{"compound": "TaWCN", "space_group": "Pmm2", "system": "neutral Ta vacancy, 32-atom cell, from the pure elements", "method": "PBE", "defect formation energy [eV]": 5.40}